r2SCAN meta-GGA predicts that Ge1 S3 Se4 Y8 (space group R-3m) has a unscreened plasma energy of free electrons of 3.85 eV, a least unscreened plasma energy over polarisations of 3.07 eV, a lowest plasmon of 17.09 eV, a plasmonic quality −ε1/ε2 at 633 nm of 0.43, a sunlight absorbed by an opaque piece of 46 % and a daylight through a 10 nm film of 65 %. r2SCAN meta-GGA predicts that Pd3 Sn1 (space group Pmmn) has a unscreened plasma energy of free electrons of 6.08 eV, a least unscreened plasma energy over polarisations of 5.24 eV, a plasmonic quality −ε1/ε2 at 633 nm of 0.42, a sunlight absorbed by an opaque piece of 35 %, a daylight through a 10 nm film of 30 % and a width of hyperbolic range of 0.00 eV. r2SCAN+rVV10 predicts that Ba3La3YSe8 (space group R-3m) has a unscreened plasma energy of free electrons of 2.74 eV, a lowest plasmon of 1.22 eV, a width of clear window above plasmon of 0.43 eV, a sunlight absorbed by an opaque piece of 76 %, a daylight through a 10 nm film of 91 % and a width of hyperbolic range of 0.00 eV. r2SCAN meta-GGA gives LaCo3Ga2 (space group P6/mmm) a unscreened plasma energy of free electrons of 2.79 eV, a least unscreened plasma energy over polarisations of 2.41 eV, a lowest plasmon of 14.32 eV, a plasmonic quality −ε1/ε2 at 633 nm of 0.04, a sunlight absorbed by an opaque piece of 43 % and a daylight through a 10 nm film of 22 %. r2SCAN meta-GGA predicts that Al1 C2 Hf4 O1 (space group P-6m2) has a unscreened plasma energy of free electrons of 3.02 eV, a least unscreened plasma energy over polarisations of 2.07 eV, a lowest plasmon of 17.67 eV, a sunlight absorbed by an opaque piece of 48 %, a daylight through a 10 nm film of 27 % and a width of hyperbolic range of 0.00 eV. r2SCAN meta-GGA predicts that Fe3 Ni2 Pd1 (space group Cmmm) has a unscreened plasma energy of free electrons of 6.71 eV, a least unscreened plasma energy over polarisations of 6.58 eV, a plasmonic quality −ε1/ε2 at 633 nm of 0.28, a sunlight absorbed by an opaque piece of 34 %, a daylight through a 10 nm film of 19 % and a width of hyperbolic range of 0.00 eV. r2SCAN meta-GGA predicts that SrCoRuAs2 (space group I-4m2) has a unscreened plasma energy of free electrons of 3.23 eV, a least unscreened plasma energy over polarisations of 2.27 eV, a lowest plasmon of 15.58 eV, a sunlight absorbed by an opaque piece of 51 %, a daylight through a 10 nm film of 31 % and a width of hyperbolic range of 0.00 eV. r2SCAN meta-GGA predicts that Al1 Ti6 Zn1 (space group P4/mmm) has a unscreened plasma energy of free electrons of 2.55 eV, a least unscreened plasma energy over polarisations of 2.46 eV, a lowest plasmon of 16.01 eV, a plasmonic quality −ε1/ε2 at 633 nm of 0.11, a sunlight absorbed by an opaque piece of 40 % and a daylight through a 10 nm film of 22 %. r2SCAN meta-GGA predicts that In5 Ir1 La1 Pt1 (space group Imm2) has a unscreened plasma energy of free electrons of 4.39 eV, a least unscreened plasma energy over polarisations of 3.87 eV, a lowest plasmon of 12.53 eV, a plasmonic quality −ε1/ε2 at 633 nm of 0.10, a sunlight absorbed by an opaque piece of 40 % and a daylight through a 10 nm film of 22 %. r2SCAN meta-GGA gives Au4 Ga2 Zr1 (space group R-3m) a unscreened plasma energy of free electrons of 5.18 eV, a least unscreened plasma energy over polarisations of 4.55 eV, a lowest plasmon of 12.26 eV, a plasmonic quality −ε1/ε2 at 633 nm of 0.39, a sunlight absorbed by an opaque piece of 34 % and a daylight through a 10 nm film of 29 %. r2SCAN meta-GGA gives Ca1 Ga1 Sr1 (space group Pnma) a unscreened plasma energy of free electrons of 3.81 eV, a least unscreened plasma energy over polarisations of 3.02 eV, a lowest plasmon of 10.07 eV, a plasmonic quality −ε1/ε2 at 633 nm of 1.0, a sunlight absorbed by an opaque piece of 35 % and a daylight through a 10 nm film of 51 %. r2SCAN meta-GGA predicts that LaMg6In4 (space group P-6m2) has a unscreened plasma energy of free electrons of 3.56 eV, a lowest plasmon of 11.30 eV, a plasmonic quality −ε1/ε2 at 633 nm of 0.40, a sunlight absorbed by an opaque piece of 31 %, a daylight through a 10 nm film of 16 % and a width of hyperbolic range of 0.00 eV.